Simulation summary

compound & space group & case & theory & remark & result \\
\hline
RbGeF$_2$Cl & P2$_1$/m & O$_{Cl}$, substitution level 1/6 & r²SCAN & - & mean distance from the doped site to its nearest neighbour 1.780 Å; change in volume per atom -3.554 % \\
Ba$_4$CaTa$_3$O$_{12}$ (barium calcium tantalum oxide) & Im$\bar{3}$m & C$_{O}$ (next to 1 Ta), doped with 4.17% carbon & r²SCAN & - & mean distance from the doped site to its nearest neighbour 1.902 Å; change in volume per atom 3.164 % \\
scheelite-type MoCaO$_4$ & - & Si$_{O}$, substitution level 1/16 & HSE & - & mean distance from the doped site to its nearest neighbour 1.678 Å; change in volume per atom 6.556 % \\
AgC$_4$N$_3$ & Ima2 & Cl$_{N}$ (site 2 of 2), substitution level 1/12 & HSE06+D3 & - & mean distance from the doped site to its nearest neighbour 1.713 Å; change in volume per atom 1.799 % \\
K$_2$PtI$_6$ (potassium platinum iodide) & P4/mnc & Te$_{I}$ (5-fold site), substitution level 1/24 & GGA-PBEsol & doubtful & mean distance from the doped site to its nearest neighbour 2.644 Å \\
H$_4$CdCN$_2$OCl$_2$ & P$\bar{1}$ & Se$_{O}$, substitution level 1/4 & rVV10 & - & mean distance from the doped site to its nearest neighbour 1.901 Å; change in volume per atom 4.770 % \\
hexagonal LiKSO$_4$ & - & Cl$_{O}$ (2-fold site), substitution level 1/24 & r²SCAN & - & mean distance from the doped site to its nearest neighbour 2.280 Å; change in volume per atom 7.569 % \\
LaCrF$_6$ (lanthanum chromium fluoride) & Fm$\bar{3}$m & S$_{F}$, substitution level 1/24 & GGA-PBEsol & - & mean distance from the doped site to its nearest neighbour 2.131 Å; change in volume per atom -11.03 % \\
CuBC4N4 & P-43m & Se substituting for N, 25% Se & r²SCAN & doubtful: the cells may differ in a second way, such as a distortion that only some of them made, so their differences needn't come from the stated change & mean distance from the doped site to its nearest neighbour 1.684 Å; change in volume per atom 20.48 % \\
Rb$_2$AgCoCl$_6$ (rubidium silver cobalt chloride) & Fm$\bar{3}$m & O$_{Cl}$, substitution level 1/24 & r²SCAN & - & mean distance from the doped site to its nearest neighbour 1.623 Å \\
LiSnBr$_3$ (lithium tin bromide) & P$\bar{1}$ & Se$_{Br}$ (next to 1 Li), substitution level 1/18 & r²SCAN & doubtful: a label or description may not fit the structure that was computed & mean distance from the doped site to its nearest neighbour 2.580 Å \\
orthorhombic AgCNS & Pnnm & W substituting for Ag, 1 in 8 & GGA-PBEsol & - & mean distance from the doped site to its nearest neighbour 1.908 Å; change in volume per atom 0.128 % \\
LiHFeAsO5 & P-1 & P substituting for O (site 4 of 5), 1 in 20 & r²SCAN & not the ground state; doubtful: a label or description may not fit the structure that was computed & mean distance from the doped site to its nearest neighbour 2.077 Å \\
MgVO$_3$ (magnesium vanadium oxide) & Cmcm & Au$_{V}$, doped with 16.7% gold & HSE & - & mean distance from the doped site to its nearest neighbour 1.971 Å; change in volume per atom -1.723 % \\
β-CuCNS & P6$_3$mc & Br$_{N}$, substitution level 1/8 & r²SCAN & - & mean distance from the doped site to its nearest neighbour 2.337 Å; change in volume per atom 1.803 % \\
BiCo2F9 & P321 & O substituting for F (next to 1 Co), 1 in 27 & r²SCAN & not the ground state & mean distance from the doped site to its nearest neighbour 1.605 Å \\